DFT results

orthorhombic dicalcium silicide / r²SCAN / calculated density: 2.18 g cm⁻³ / E_hull (compound itself excluded from the hull): -43 meV per atom / cohesive energy: 3.49 eV atom⁻¹ [experiment: density 2.17 g/cm³ (PbCl2 type)]
ordered Hg0.5Cd0.5O (C2/m) / r²SCAN+rVV10 / calculated density: 9.52 g cm⁻³ / E_hull (compound itself excluded from the hull): -13 meV per atom / cohesive energy: 2.84 eV atom⁻¹
Ir3Te2Se6 (R-3) / r²SCAN / calculated density: 9.11 g cm⁻³ / E_hull (compound itself excluded from the hull): 42 meV per atom / cohesive energy: 4.04 eV atom⁻¹ / DOS at the Fermi level: 0.38 per eV per atom
PbThSe3 (Pnma) / r²SCAN+rVV10 / calculated density: 8.03 g cm⁻³ / E_hull (compound itself excluded from the hull): 53 meV per atom / cohesive energy: 4.95 eV atom⁻¹
La2Sb (I4/mmm) / r²SCAN+rVV10 / calculated density: 6.81 g cm⁻³ / E_hull (compound itself excluded from the hull): -36 meV per atom / cohesive energy: 4.84 eV atom⁻¹ / DOS at the Fermi level: 0.91 per eV per atom [experiment: density 6.87 g/cm³ (298 K, X-ray density)]
BaSi (Cmcm) / PBE / calculated density: 4.35 g cm⁻³ / E_hull (compound itself excluded from the hull): -39 meV per atom / cohesive energy: 3.67 eV atom⁻¹ / DOS at the Fermi level: 0.32 per eV per atom [experiment: density 4.433 g/cm³ (X-ray)]
LaSeF (P63/mmc) / r²SCAN / calculated density: 6.18 g cm⁻³ / E_hull (compound itself excluded from the hull): -19 meV per atom / cohesive energy: 5.79 eV atom⁻¹
Cu3Br2Cl (C2/m) / r²SCAN+rVV10 / calculated density: 5.12 g cm⁻³ / cohesive energy: 3.17 eV atom⁻¹
LiSmCu2P2 (P-3m1) / r²SCAN / calculated density: 6.23 g cm⁻³ / E_hull (compound itself excluded from the hull): -48 meV per atom / DOS at the Fermi level: 0.06 per eV per atom
Y3Nb2Si3 (P63/mcm) / r²SCAN / calculated density: 5.47 g cm⁻³ / E_hull (compound itself excluded from the hull): 115 meV per atom / cohesive energy: 5.56 eV atom⁻¹ / DOS at the Fermi level: 0.49 per eV per atom
BaAlGeH (P3m1) / r²SCAN+rVV10 / calculated density: 4.65 g cm⁻³ / E_hull (compound itself excluded from the hull): -94 meV per atom / cohesive energy: 3.75 eV atom⁻¹
wolframite-type ScNbO4 (P2/c) / r²SCAN / calculated density: 4.80 g cm⁻³ / E_hull (compound itself excluded from the hull): -54 meV per atom / cohesive energy: 6.98 eV atom⁻¹
BaPdAl (P63/mmc) / r²SCAN / calculated density: 5.33 g cm⁻³ / E_hull (compound itself excluded from the hull): 103 meV per atom / cohesive energy: 3.78 eV atom⁻¹ / DOS at the Fermi level: 0.73 per eV per atom
Ba2Rh3Ir (R-3m) / r²SCAN / calculated density: 10.57 g cm⁻³ / cohesive energy: 4.72 eV atom⁻¹ / DOS at the Fermi level: 0.821 per eV per atom
RaZnOSe (Cmcm) / r²SCAN / calculated density: 7.24 g cm⁻³ / E_hull (compound itself excluded from the hull): 28 meV per atom / cohesive energy: 3.99 eV atom⁻¹
B33 ZrNi (Cmcm) / r²SCAN / calculated density: 7.52 g cm⁻³ / E_hull (compound itself excluded from the hull): -68 meV per atom / cohesive energy: 5.63 eV atom⁻¹ / DOS at the Fermi level: 0.49 per eV per atom [experiment: cohesive energy 5.88 eV per atom (B33 (CrB type))]
cobalt monoboride (P6_3/mmc) / r²SCAN / calculated density: 7.24 g cm⁻³ / E_hull (compound itself excluded from the hull): 115 meV per atom / cohesive energy: 5.63 eV atom⁻¹ / DOS at the Fermi level: 0.19 per eV per atom [experiment: CoB (orthorhombic, Pnma): density 7.25 g/cm³]
ditantalum boride (Cmcm) / r²SCAN / calculated density: 15.20 g cm⁻³ / E_hull (compound itself excluded from the hull): 18 meV per atom / cohesive energy: 7.97 eV atom⁻¹ / DOS at the Fermi level: 0.43 per eV per atom [experiment: Ta2B (C16, tetragonal, I4/mcm): density 15.18 g/cm³ (calculated from the unit cell)]
NaVN2 (P41212) / r²SCAN / calculated density: 3.10 g cm⁻³ / E_hull (compound itself excluded from the hull): -58 meV per atom / cohesive energy: 4.74 eV atom⁻¹
Pt6AuSb (Fm-3m) / r²SCAN+rVV10 / calculated density: 19.36 g cm⁻³ / E_hull (compound itself excluded from the hull): 34 meV per atom / cohesive energy: 5.50 eV atom⁻¹ / DOS at the Fermi level: 0.80 per eV per atom
sodium tetrathiovanadate (P-42_1c) / r²SCAN / calculated density: 2.35 g cm⁻³ / E_hull (compound itself excluded from the hull): 22 meV per atom / cohesive energy: 3.69 eV atom⁻¹
Lu4Pd3 (I4/mmm) / r²SCAN / calculated density: 11.23 g cm⁻³ / E_hull (compound itself excluded from the hull): 40 meV per atom / cohesive energy: 5.02 eV atom⁻¹ / DOS at the Fermi level: 0.67 per eV per atom
V2MoB6 (P6/mmm) / r²SCAN / calculated density: 5.98 g cm⁻³ / E_hull (compound itself excluded from the hull): 64 meV per atom / cohesive energy: 6.39 eV atom⁻¹ / DOS at the Fermi level: 0.36 per eV per atom
CoPt3Sb8 (R-3) / r²SCAN / calculated density: 10.08 g cm⁻³ / E_hull (compound itself excluded from the hull): 38 meV per atom / cohesive energy: 3.90 eV atom⁻¹ / DOS at the Fermi level: 0.30 per eV per atom